## interstitial O in amorphous InGaZnO4 (cooling rate of 270 × 10¹² K/s), at a site where it rests at charge 0 as a peroxide ion, with O bonded to Ga at 1.84 Å, Zn at 2.01 Å, and O bonded to In at 2.13 Å, Fermi level at the conduction band minimum, against ½O2
DD-PBE0 results
remark: a learned potential made the glass; not checked against measurements, and a related check on crystals missed; a single hole may be bound too weakly; one site in one model; a lower form of another sort isn't counted
formation energy (charge -1): -0.07 eV

## alpha-quartz silica, technetium on the silicon site, charge +2, spin 1/2, about C2 symmetry, nucleus: O with 2 Si at 1.58 to 1.62 Å, 3.91 Å from the atom with the most spin, mean of 2 alike
r²SCAN on HSE06 geometries results
quadrupole coupling eQVzz/h of ¹⁷O: -5.23 MHz
net spin on the atom (in its Voronoi cell): 0.001 electrons

## HCOOH on Si(100)-(2×1) with each dimer atom capped by a single H, 0.85 intact molecules per nm²
rev-vdW-DF2//r²SCAN+rVV10 results
remark: not checked against measurements; at best metastable, as a reacted form is lower in r2SCAN+rVV10
adsorption energy (negative if bound): -0.28 eV

## Cu2O (Pn-3m), interstitial Zn, in the lowest form on its migration path
DD-r²SCAN results
remark: a rival form or path lies close; not checked against measurements
relaxation volume (charge 0): 4.4 Å³

## SO2 on F-terminated monoclinic HfO2(-111), 18.3 F per nm², 0.76 intact molecules per nm²
r²SCAN+rVV10 results
remark: the surface is metastable, as it has a lower form; a bond of the surface opens
deformation energy of the surface: 0.40 eV
deformation energy of the adsorbate: 0.03 eV
interaction energy of the deformed adsorbate and surface: -1.15 eV
nonlocal dispersion term of the adsorption energy: -0.26 eV
zero-point energy change on adsorption: 0.05 eV
highest harmonic wavenumber of the adsorbate: 1349 cm-1

## pristine Ru(0001), reaction BuCCH → C6H9* + H* (by C-H scission; BuCCH = 1-hexyne), 1.01 nm² surface unit cell, gas-phase pressure of 10 Pa
transition-state theory on rev-vdW-DF2//r²SCAN+rVV10 results
remark: this method missed its lab check on sticking probabilities; assumes that the H is carried off
log10 of the net rate per site in s⁻¹, ignoring competing reactions (150 °C): 4.4
log10 of the net rate per site in s⁻¹, ignoring competing reactions (250 °C): 4.4
log10 of the net rate per site in s⁻¹, ignoring competing reactions (350 °C): 4.4
log10 of the net rate per site in s⁻¹, ignoring competing reactions (450 °C): 4.3

## half-monolayer (2×1) phase of O in triply coordinated sites on Mo(110), surface Mo atom (bonded to O and 10 Mo, and to C of the adsorbate; 1.1 Å below the adsorbate-free surface's top heavy atom; one of 3 alike) beside intact adsorbed C2H4, 0.89 nm⁻² coverage
r²SCAN+rVV10 results
remark: a bond of the surface opens
bond length Mo-O: 2.05 Å
shortest bond length Mo-Mo: 2.58 Å
longest bond length Mo-Mo: 3.22 Å
bond length Mo-C (to the adsorbate): 2.48 Å